First-principles data

compound; space group; case; functional; ionization potential (IP) [eV]
cubic zirconium nitride fluoride; F4̄3m, No. 216; (110)-oriented surface, 9.1 Å film; DFT (PBEsol); 4.91